DFT results

PBEsol+DMFT run on VMnAl2 intermetallic (space group P4/mmm), Al_V^{×}, simulation box of 32 atoms finished: max. long-lived d moment (PM state) = 2.720 μ_B, largest instantaneous d-shell moment m_inst = 3.062 μ_B
r²SCAN run on lanthanum niobate (LaNbO4) (space group I4_1/a), Al_Nb, substituted fraction x = 1/8 finished: M_tot per cell = 2 μ_B, maximum local spin moment = 0.374 μ_B
HSE run on SrBaGeS4 (space group P2_1/m), B_Ge, doped with 12.5% boron finished: calculated largest eigenvalue gap in the neighborhood of the Fermi level = 3.160 eV, calculated gap between the highest occupied and lowest unoccupied levels = 0.000 eV
SOGGA run on t-hafnia, W_Hf, doped with 6.25% tungsten finished: M_tot per cell = 1.997 μ_B, maximum local spin moment = 1.517 μ_B
HSE12s run on RuSn2 intermetallic (space group I4/mcm) finished: DOS near EF (about ±0.4 eV) = 0.464 states/eV per atom
HSE12s run on Pd2In3 (space group P-3m1), Y substituting for In (11-fold site), 1 in 18 finished: DOS near EF (about ±0.4 eV) = 0.260 states/eV per atom
r²SCAN run on Zn2MgSeTe2 (space group P3m1) finished: a-axis length = 4.290 Å, length of lattice vector c = 10.58 Å
HSE run on W2Rh3Zn (space group P4/mmm), (110) surface, 5.9 Å film finished: DOS near EF (about ±0.2 eV) = 0.522 states/eV per atom
GGA-PBEsol run on magnesium cadmium tin selenide (MgCd2Sn2Se5) (space group Cm), Va_Sn^{×} (site 2 of 2), simulation box of 30 atoms (remark: doubtful: it relaxed to a cell whose proportions differ from the given one's by over 8%) finished: DOS near EF (about ±0.4 eV) = 0.237 states/eV per atom
GGA-PBEsol run on hafnium zirconium nitride (Hf4ZrN4) (space group I4/m), Ti_Hf, substituted fraction x = 1/16 finished: DOS near EF (about ±0.4 eV) = 0.382 states/eV per atom
GGA-PBEsol run on Fe3CoSn4 intermetallic (space group Im-3m) (remark: not the ground state) finished: net spin moment = 0.22 μB/atom
WC run on ZrNiAuAl intermetallic (space group P-3m1), (10-10) surface plane, d_slab = 11.0 Å finished: work function φ = 3.61 eV
N12-SX run on scandium indium gallium nitride (Sc2In2GaN5) (space group R-3m) finished: calculated largest eigenvalue gap in the neighborhood of the Fermi level = 2.802 eV, calculated gap between the highest occupied and lowest unoccupied levels = 2.802 eV
revPBE0 run on barium strontium silicide (BaSrSi) (space group Pnma) finished: calculated E_gap = 1.04 eV
r²SCAN run on zirconium cobalt silicide (Zr3CoSi3) (space group C2/m), Va_Zr^{×} (10-fold site), simulation box of 42 atoms finished: average outward breathing displacement of the defect's nearest neighbours = -0.044 Å, maximum host-atom displacement = 0.177 Å
HSE run on tantalum tungsten molybdenum phosphide (Ta3W2Mo2P7) (space group P3m1), Va_P^{×} (site 1 of 7), pure-element reservoirs, 42-atom supercell (remark: doubtful: it includes the strain energy of another functional's geometry) finished: E_f = 3.76 eV